Computed values

ωB97M-V//r2SCAN+rVV10 gives the reaction O-H* + AlCl3 → O-AlCl2* + HCl (first ligand exchange) on hydroxylated bixbyite In2O3(111), with 3.4 bridging OH per nm² (1.78 nm² cell) (remark: not checked against measurements) an adsorption energy before reaction (negative if bound) of -3.27 eV, an energy change on going from the separated reactants to the separated products of -1.74 eV, an E_rxn at the most stable site found (separated products vs. separated reactants) of -1.91 eV, a pre-desorption reaction energy, from separated reactants to adsorbed products of -2.09 eV and an energy required to desorb the gaseous product of 0.35 eV.
DFT-HSE06 predicts that Mg on B's site next to N on B's site in h-BN [P63/mmc] (at the measured lattice, charge +2, C1 symmetry) has a nitrogen–nitrogen bond distance (shortest in the defect centre) of 1.268 Å.
rev-vdW-DF2 predicts that an ordered monolayer of the carboxylic acid C13H23F3O2 (R-COOH → RCOO* + H*, R = 12,12,12-trifluorododecyl, H* on a surface anion) on bare monoclinic HfO2(001) (2.53 molecules per nm², 2 per cell) (remark: includes a rearrangement of the surface) has a gauche defect count of the molecular tails of 0 per cell, an average number of molecule–surface bonds of 2 per molecule and an avg. bond length, adsorbate O to substrate Hf of 2.18 Å.
PBEsol (partly with r2SCAN force constants) + T-matrix and Boltzmann transport gives an As_O center in wurtzite BeO (neutral charge state, 1 unpaired electron, defect concentration 1 × 10²⁰ cm⁻³) (remark: the same calculation in r2SCAN missed its lab check; leaves out scattering by the defect's spin or reorientation; from a small supercell, whose images affect the defect strongly; rough, as an atom is too loosely held to be harmonic) a mean phonon-defect scattering rate τ⁻¹ at a frequency of 3 THz of 46 ns⁻¹, a mean phonon-defect scattering rate τ⁻¹ at a frequency of 4 THz of 100 ns⁻¹, a mean phonon-defect scattering rate τ⁻¹ at a frequency of 6 THz of 260 ns⁻¹, a mean phonon-defect scattering rate τ⁻¹ at a frequency of 8 THz of 140 ns⁻¹, a mean phonon-defect scattering rate τ⁻¹ at a frequency of 12 THz of 160 ns⁻¹ and a mean phonon-defect scattering rate τ⁻¹ at a frequency of 16 THz of 180 ns⁻¹.
PBEsol on rescaled r2SCAN geometries predicts that N trapped at a vacancy of Si in VSi2 [P6222] (N next to 1 Si and 3 V, including the vacancy's formation, N taken from N2 gas, removed Si referred to the pure element) (remark: not checked against measurements) has a dissolution energy neglecting zero-point vibrations of 2.58 eV and a ZPE-corrected solution energy (ZPE from r2SCAN) of 2.59 eV.
LAK on r2SCAN geometries gives an O atom (bonded to 3 In and 2 Zn; 3.73 Å from the defect) at interstitial H (charge +1; as a hydroxyl; nearest metals Zn at 2.3 Å, In at 2.7 Å, Zn at 2.8 Å, In at 2.9 Å and Zn at 3.0 Å) in a-In-Zn-O (cation ratio In:Zn = 1:2) (remark: such values missed their lab check; a learned potential made the glass; includes a lasting rearrangement of the glass) an electric quadrupole coupling constant C_Q of the O-17 nucleus of 2.19 MHz.
DFT-HSE06 gives a Ru_Sn center in ordered inverse spinel SnZn2O4 [P4122] a 0–0 transition energy for hole capture starting from charge state 0 of 1.72 eV, a d_FC (hole capture, initial charge state 0) of 0.70 eV, a mean phonon energy of the q → q + 1 hole-capture transition with q = 0 of 68 meV, a lower bound on the HR factor for hole capture at charge 0 of 10.3, a classical activation energy for non-radiative capture of a hole by the defect with charge 0 of 0.37 eV and a vertical emission energy for radiative hole capture by the 0 state of 1.02 eV.
G0W0@ωB97X-D3(BJ)//ωB97X-D3(BJ) predicts that gaseous GaCl(NMe3) (name: chloro(trimethylamine)gallium) (remark: not checked against measurements) has a binding energy of the occupied level numbered 8 from the HOMO, degenerate sets counted once of 14.7 eV, a binding energy of the occupied level numbered 9 from the HOMO, degenerate sets counted once of 16.6 eV, a binding energy of the occupied level numbered 10 from the HOMO, degenerate sets counted once of 17.0 eV, a binding energy of the occupied level numbered 11 from the HOMO, degenerate sets counted once of 20.4 eV, a binding energy of the occupied level numbered 12 from the HOMO, degenerate sets counted once of 23.4 eV and a binding energy of the occupied level numbered 13 from the HOMO, degenerate sets counted once of 23.5 eV.
DFT-HSE06 gives the La_Zr–Cl_O complex in baddeleyite (ZrO2) (charge -1, spin 1/2, on the O site with 3 Zr at a mean 2.09 Å, about C1 symmetry, nucleus: O with 4 Zr at 2.13 to 2.23 Å, 2.13 Å from the atom with the most spin) a ¹⁷O principal hyperfine coupling constant (smallest in magnitude) of 2.73 MHz, a ¹⁷O principal hyperfine coupling constant (middle by magnitude) of 4.07 MHz, a largest-magnitude principal value of the ¹⁷O hyperfine tensor of -6.03 MHz and an A_iso^core(¹⁷O) of 0.85 MHz.
PBEsol on r2SCAN geometries predicts that Bi diffusing by the vacancy mechanism in NiSi2 [Fm-3m] (replacing silicon, with a silicon-site vacancy as its partner) (remark: not checked against measurements) has a solute–vacancy binding energy (positive = attractive) of 0.91 eV.
LAK on r2SCAN geometries gives an O atom (bonded to 4 In at 2.18 to 2.35 Å) in a-In-Ga-O (cation ratio In:Ga = 3:1) (pristine, quenched model 6) (remark: such values missed their lab check; a learned potential made the glass; the sign means little, as η is near 1) an electric quadrupole coupling constant C_Q of the O-17 nucleus of 2.29 MHz.
r2SCAN-D4//ωB97X-D3(BJ) gives the reactant complex (RC) for the ligand-exchange reaction HfH3I + SiH4 → HfH4 + SiH3I in the gas phase (in the singlet electronic state) (remark: not checked against measurements) an enthalpy at 298 K with respect to the infinitely separated reactants of -35.9 kJ/mol.
RPBE predicts that W_2/(2×1)-O/Mo(110) (θ_O = 0.5 ML, O at 3-fold hollow sites) (putative global minimum, including any reaction with the surface) (remark: the same calculation in r2SCAN+rVV10 missed its lab check; it reacts with the surface, and a lower structure may well be missing) has a binding energy per atom relative to isolated adatoms (positive = bound) of 1.09 eV, an E/atom above the bulk metal of 1.13 eV and a binding energy per atom relative to free atoms (positive = bound) of 6.53 eV.
r2SCAN with HSE06 band edges gives a Mo_i center in ordered AlSb0.125As0.875 [F-43m] (chemically ordered alloy) (remark: a lower state may be missing; a further charge may be stable) a lowest value of q among the stable charge states of 0.00 e.
r2SCAN+rVV10 + harmonic transition-state theory on rescaled r2SCAN geometries and vibrations gives interstitial I diffusion in AlNi [Pm-3m] (stable configuration: substitutional I on the Al sublattice plus the ejected Al atom) (remark: not checked against measurements; the lowest interstitial has a host atom off its site, which may take a high barrier to reach; the small cell strains the interstitial, raising its energy; the small cell strains the saddle, raising its energy; one saddle of the network is mostly a move of host atoms, with an assumed prefactor; most of the impurity would be trapped at vacancies, so a measured diffusivity would be lower; reaching this path from the most stable site may cost more) a base-10 logarithm of the diffusivity D (m²/s) at 100 °C of -17.2, a base-10 logarithm of the diffusivity D (m²/s) at 400 °C of -13.2, a base-10 logarithm of the diffusivity D (m²/s) at 800 °C of -11.4, an apparent activation energy of the diffusion coefficient at 400 °C of 0.66 eV and a log₁₀[D₀/(m² s⁻¹)] at 400 °C of -8.2.
r2SCAN+rVV10 with PBEsol's Born charges and ε∞ predicts that Sr4Ti3O10:La,Na (RP structure, 2 La_Sr and 2 Na_Sr per 2 f.u.) (lowest arrangement found, stress-free, space group Pc, the ideal Ruddlesden-Popper cell's axes a ≤ b, single domain at 0 K and fixed strain) (remark: this method missed its lab check; the Ruddlesden-Popper cell can't hold tilts that may lower it; the cell is polar, so this may be a frozen ferroelectric's response; its symmetry isn't settled; its force constants are noisier than usual) has a field-induced polarization at 1 MV/cm along b in the softer sense of 7.89 μC cm⁻² and a W_st (1 MV/cm, E ∥ b, softer sense) of 3.65 J/cm³.